First-principles data

We ran r2SCAN on a neutral ytterbium vacancy (V_Yb) in YbNi2Si2 [I4/mmm] (25-atom cell) and found that its mean outward shift of the defect site's first shell of neighbours is -0.006 Å and its largest shift of a host atom is 0.032 Å. We ran r2SCAN on a neutral Zr vacancy in Zr4GaSi [I422] (24-atom cell) and found that its mean outward shift of the defect site's first shell of neighbours is 0.002 Å and its largest shift of a host atom is 0.168 Å. When a neutral aluminum vacancy (V_Al) in BaAgAlH6 [F-43m] (36-atom cell) is calculated with PBEsol, the mean outward shift of the defect site's first shell of neighbours is 0.336 Å and the largest shift of a host atom is 0.336 Å. When a neutral Mo vacancy (site 3 of 4) in Mo5Cr3N8 [Pmm2] (32-atom cell) is calculated with r2SCAN, the mean outward shift of the defect site's first shell of neighbours is 0.049 Å and the largest shift of a host atom is 0.152 Å. We ran r2SCAN on a neutral palladium antisite on the bismuth site (Pd_Bi) in Pd9AgBi2 [P4/mmm] (24-atom cell) and found that its mean outward shift of the defect site's first shell of neighbours is -0.037 Å and its largest shift of a host atom is 0.065 Å. We ran r2SCAN on a neutral Ir vacancy (4-fold site) in Sr2Ir3AgGe4 [C222] (30-atom cell) and found that its mean outward shift of the defect site's first shell of neighbours is 0.192 Å and its largest shift of a host atom is 0.204 Å. We ran r2SCAN on a neutral gallium vacancy (V_Ga) in Sc2CuGa2 [P4/mbm] (30-atom cell) and found that its mean outward shift of the defect site's first shell of neighbours is -0.023 Å and its largest shift of a host atom is 0.475 Å. When a neutral H vacancy (site 2 of 2) in Li3RhH4 [Cmcm] (48-atom cell) is calculated with r2SCAN, the mean outward shift of the defect site's first shell of neighbours is -0.012 Å and the largest shift of a host atom is 0.131 Å. We ran r2SCAN on a neutral manganese vacancy (V_Mn) (next to 2 Al, 6 Ga and 4 Mn) in Mn3Ga2Al [Cmmm] (36-atom cell) and found that its mean outward shift of the defect site's first shell of neighbours is -0.017 Å and its largest shift of a host atom is 0.080 Å. When a neutral gallium vacancy (V_Ga) (site 5 of 5) in Ga5AlNP5 [Pm] (24-atom cell) is calculated with r2SCAN, the mean outward shift of the defect site's first shell of neighbours is -0.146 Å and the largest shift of a host atom is 0.257 Å. When a neutral scandium antisite on the gold site (Sc_Au) (8-fold site) in Sc4Au3In [R-3m] (32-atom cell) is calculated with r2SCAN, the mean outward shift of the defect site's first shell of neighbours is 0.159 Å and the largest shift of a host atom is 0.427 Å. We ran PBEsol on a neutral iron vacancy (V_Fe) in BaFe2C2 [I4/mmm] (25-atom cell) and found that its mean outward shift of the defect site's first shell of neighbours is 0.101 Å and its largest shift of a host atom is 0.102 Å. When a neutral Se vacancy (site 3 of 4) in CdZnSSe [R3m] (48-atom cell) is calculated with r2SCAN, the mean outward shift of the defect site's first shell of neighbours is -0.385 Å and the largest shift of a host atom is 0.601 Å. We ran r2SCAN on a neutral gallium antisite on the tellurium site (Ga_Te) in MnGa2S3Te [P1] (35-atom cell) and found that its mean outward shift of the defect site's first shell of neighbours is 0.029 Å and its largest shift of a host atom is 0.223 Å. We ran r2SCAN on a neutral Cu vacancy (next to 8 Al and 3 Pt) in PtNiCu2Al6 [P3m1] (30-atom cell) and found that its mean outward shift of the defect site's first shell of neighbours is -0.036 Å and its largest shift of a host atom is 0.105 Å. When a neutral Ni-on-Rh antisite (site 1 of 3) in Rh5Ni2 [I4/mmm] (35-atom cell) is calculated with PBEsol, the mean outward shift of the defect site's first shell of neighbours is -0.015 Å and the largest shift of a host atom is 0.016 Å. We ran PBEsol on a neutral selenium vacancy (V_Se) (site 1 of 2) in LaMn4Se8 [R-3m] (26-atom cell) and found that its mean outward shift of the defect site's first shell of neighbours is 0.464 Å and its largest shift of a host atom is 0.513 Å. When a neutral antimony antisite on the arsenic site (Sb_As) (site 5 of 5) in Al6As5Sb [Pm] (24-atom cell) is calculated with r2SCAN, the mean outward shift of the defect site's first shell of neighbours is 0.124 Å and the largest shift of a host atom is 0.141 Å. We ran r2SCAN on a neutral gold vacancy (V_Au) in BaAuAgGe2 [I-4m2] (25-atom cell) and found that its mean outward shift of the defect site's first shell of neighbours is 0.107 Å and its largest shift of a host atom is 0.151 Å. We ran r2SCAN on a neutral cadmium vacancy (V_Cd) in LiCd2GaS4 [I-42m] (32-atom cell) and found that its mean outward shift of the defect site's first shell of neighbours is -0.022 Å and its largest shift of a host atom is 0.081 Å. We ran r2SCAN on a neutral tin vacancy (V_Sn) in SrAu2ZnSn [I-4m2] (25-atom cell) and found that its mean outward shift of the defect site's first shell of neighbours is -0.103 Å and its largest shift of a host atom is 0.202 Å. When a neutral aluminum antisite on the scandium site (Al_Sc) (site 4 of 4) in Y3Sc4AlN8 [P2] (32-atom cell) is calculated with r2SCAN, the mean outward shift of the defect site's first shell of neighbours is -0.054 Å and the largest shift of a host atom is 0.201 Å. We ran r2SCAN+rVV10 on a neutral selenium antisite on the tellurium site (Se_Te) (site 1 of 6) in WMo3Se2Te6 [Cm] (24-atom cell) and found that its mean outward shift of the defect site's first shell of neighbours is -0.042 Å and its largest shift of a host atom is 0.043 Å. When a neutral zirconium vacancy (V_Zr) (next to 2 C and 4 N) in ZrNbCN [Pmm2] (32-atom cell) is calculated with r2SCAN, the mean outward shift of the defect site's first shell of neighbours is 0.044 Å and the largest shift of a host atom is 0.155 Å. When a neutral aluminum vacancy (V_Al) (site 1 of 4) in In2Al4AsSb5 [P1] (24-atom cell) is calculated with r2SCAN, the mean outward shift of the defect site's first shell of neighbours is -0.171 Å and the largest shift of a host atom is 0.387 Å. We ran r2SCAN on a neutral indium vacancy (V_In) (site 1 of 5) in Ba2AgIn7 [P-4m2] (30-atom cell) and found that its mean outward shift of the defect site's first shell of neighbours is -0.459 Å and its largest shift of a host atom is 0.481 Å. We ran r2SCAN on a neutral N vacancy in HfZr2N [Immm] (36-atom cell) and found that its mean outward shift of the defect site's first shell of neighbours is 0.005 Å and its largest shift of a host atom is 0.045 Å. When a neutral fluorine vacancy (V_F) in FrPbF3 [R3c] (30-atom cell) is calculated with r2SCAN, the mean outward shift of the defect site's first shell of neighbours is -0.258 Å and the largest shift of a host atom is 0.417 Å. When a neutral Cd vacancy (site 4 of 4) in Cd4S3Se [Pm] (32-atom cell) is calculated with r2SCAN, the mean outward shift of the defect site's first shell of neighbours is -0.110 Å and the largest shift of a host atom is 0.256 Å. We ran r2SCAN on a neutral aluminum antisite on the manganese site (Al_Mn) in Zr2MnIr2NiAl2 [P-4m2] (32-atom cell) and found that its mean outward shift of the defect site's first shell of neighbours is 0.078 Å and its largest shift of a host atom is 0.088 Å. We ran r2SCAN on a neutral platinum vacancy (V_Pt) (next to 6 Co, 2 Ni and 4 Pt) in Co5Pt6Ni [Immm] (36-atom cell) and found that its mean outward shift of the defect site's first shell of neighbours is -0.060 Å and its largest shift of a host atom is 0.076 Å. We ran r2SCAN on a neutral arsenic vacancy (V_As) (site 3 of 3) in La2MnPt3As4 [P-4m2] (30-atom cell) (remark: not the ground state) and found that its mean outward shift of the defect site's first shell of neighbours is -0.600 Å and its largest shift of a host atom is 1.739 Å.